Within r²SCAN, ZrCuGe2 in P4/nmm is found to have a density of 7.55 g cm⁻³, a ΔE vs. competing phases of -14 meV atom⁻¹, a cohesive energy of the solid of 4.84 eV per atom and a DOS at E_F of 0.40 per eV per atom.
Within r²SCAN, HfZn in Pm-3m is found to have a density of 11.49 g cm⁻³, a ΔE vs. competing phases of 10 meV atom⁻¹, a cohesive energy of the solid of 4.15 eV per atom and a DOS at E_F of 0.23 per eV per atom.